Computed values

SmAg₃Se₃ (R3̄) by HSE06 (remark: 4f levels left out) → computed energy band gap 1.59 eV
Mn$_{2}$BeB$_{2}$ (Cmmm, no. 65) by r2SCAN → highest magnetic moment on any atom 2.07 μ_B, net magnetization 0.00 T, absolute value of the spin polarization at E$_{F}$ 0.00 %, energy change from FM to the most stable non-FM ordering -76 meV per magnetic atom
SrAs2P (C2/m) by r2SCAN → phonon mean free path at which the normalized cumulative κ$_{L}$ reaches 0.5 (BTE with r2SCAN, T = 300 K) 19.1 nm, relative weight of four-phonon processes in the scattering of heat-conducting phonons at room temperature (r2SCAN Boltzmann transport) 8.5 %
BaLa$_{2}$O$_{2}$ (I4/mmm, no. 139), spin-unpolarized by r2SCAN → calculated density 4.27 g/cm3, cohesive energy (E$_{coh}$) 5.52 eV atom⁻¹, D(E$_{F}$) 0.817 per eV per atom
NiIrO$_{4}$ (Cmmm, no. 65) by r²SCAN+DMFT at 600 K with no U on the anions, paramagnetic, from the conductivity under 0.5 eV → ħω_p (DMFT, σ(ω) integrated from 0 to 0.5 eV) 2.70 eV
Y$_{3}$CBi (Cmmm, no. 65) by r2SCAN → E$_{p}$,mid/E$_{p}$,max of the three principal plasma energies 0.92, solar absorptance of a flat surface 57 %, −Re(ε)/Im(ε) at a wavelength of 1550 nm 0.02, power reflection coefficient at 1550 nm 57 %, polarization-dependent reflectance difference (1550 nm) 2 points
K2Zn6O7 (P42/mnm) by r2SCAN → E$_{f}$ -1.60 eV atom⁻¹
ordered Mg$_{2}$In$_{2.5}$Ga$_{0.5}$ (P-1, no. 2) by r2SCAN → superconducting gap variation across the Fermi surface (r2SCAN, SOC-corrected where applicable) 25 %, clean-limit λ$_{L}$ (r2SCAN, SOC-corrected where applicable) 33 nm, ξ$_{clean}$ 618 nm, product λ⟨ω²⟩ of EPC constant and mean square phonon frequency in r2SCAN, with any SOC correction 95 meV², ω$_{log}$ (r2SCAN, with any SOC correction) 9.2 meV
Cs$_{2}$WO$_{4}$ (Pnma, no. 62) by DD-RSH-CAM with spin-orbit coupling → offset of the lowest direct gap above the band gap calculated with DD-RSH-CAM 0.02 eV
monoclinic NiWO$_{4}$ by Boltzmann equation in the hybrid HSE06 (remark: without scattering by spins) → κ$_{L}$ anisotropy (max/min) at room temperature from the HSE06 phonon BTE 1.85, lattice thermal conductivity along the least conductive direction at room temperature (BTE, HSE06) 5.68 W/(m K), average lattice thermal conductivity at room temperature from the Boltzmann transport equation (HSE06) 7.77 W/(m K)
alpha-GaAsO$_{4}$ by r2SCAN → lattice thermal conductivity along the most conductive direction at room temperature (BTE, r2SCAN) 5.79 W/(m K)
Zr$_{3}$Nb$_{2}$Ge$_{3}$ (P6$_{3}$/mcm, no. 193), (10-11) surface plane by r2SCAN → electron work function 3.52 eV